Computed values

Calculations on chromium on the magnesium site in ordered Mg₀.₅Zn₀.₅O (Pmc2₁, #26) (alloy with an ordered atomic arrangement) with DD-RSH-CAM yield a shortest Cr–O separation, defect charge +2 of 1.76 Å, a Cr off-site displacement, q = +2 of 0.01 Å, a shortest Cr–O separation, defect charge +1 of 1.88 Å, a Cr off-site displacement, q = +1 of 0.06 Å, a shortest Cr–O separation, defect charge 0 of 1.98 Å and a Cr off-site displacement, q = 0 of 0.02 Å.